Crystal; Space group; System; Method; Result
ZnSnCl6; R-3; -1.5% biaxial strain in the (0001) plane; DFT-HSE06; "calculated minimum direct band gap 3.253 eV; E_strain 2.121 meV/atom; mean in-plane stress σ∥ (positive = tensile) -0.758 GPa"
Ag2CdGeTe3Se; Cm; -; evGW0@r2SCAN; calculated minimum direct band gap 0.385 eV
Mg2Zn3SSe4; R3m; -; DFT-PBEsol; calculated minimum direct band gap 1.529 eV
YLuSc2O6; P-3m1; -; r2SCAN+rVV10; calculated minimum direct band gap 3.572 eV
C16H10HgN4O2; P-1; -; TASK; calculated minimum direct band gap 2.438 eV
Ge3Cl2Br4; P-3m1; +1.2% biaxial strain in the (0001) plane; B3PW91; calculated minimum direct band gap 3.526 eV
CsAgCdSe2; I-4m2; -; RS-DDH; "calculated minimum direct band gap 1.820 eV; optical transition energy (median) 6.259 eV"
CaAs; P-62m; +1% uniaxial strain along [0001]; HSE03; calculated minimum direct band gap 1.321 eV
Mg2PN3; Cmc21; -; DFT-HSE06; calculated minimum direct band gap 5.845 eV
CTe2; Pnma; -; rVV10; calculated minimum direct band gap 0.717 eV
C22H24S2; P-1; at 2 GPa; mBEEF; calculated minimum direct band gap 2.840 eV
K3Ag2AuAs2; C2/m; +2.4% biaxial strain in the (001) plane, other dimensions held; HSEsol; calculated minimum direct band gap 1.641 eV